First-principles data

## amorphous InGaZnO4 of low density (5.24 g/cm³), O atom (bonded to 1 In and 2 Ga; 3.40 Å from the defect) at an O vacancy holding two H (charge +2; as one H on metal and a hydroxyl; the missing O was bonded to 2 Ga and 1 Zn; nearest metals Ga at 1.9 Å, Ga at 1.9 Å, Zn at 2.6 Å, In at 3.6 Å and Ga at 3.8 Å)
HSE06 on r2SCAN geometries results
remark: such values missed their lab check; a learned potential made the glass
¹⁷O quadrupole coupling C_Q (eQV_zz/h): 3.24 MHz

## amorphous oxide of In and Zn in the atomic ratio 5:1, O atom (bonded to 3 In; 3.70 Å from the defect) at an O vacancy (charge +2; the missing O was bonded to 2 In and 1 Zn; nearest metals In at 1.9 Å, Zn at 2.0 Å, In at 2.2 Å, In at 3.0 Å and In at 3.2 Å)
r2SCAN results
remark: such values missed their lab check; a learned potential made the glass; the structure isn't a minimum in HSE06
¹⁷O quadrupole coupling C_Q (eQV_zz/h): 5.28 MHz
ηQ: 0.46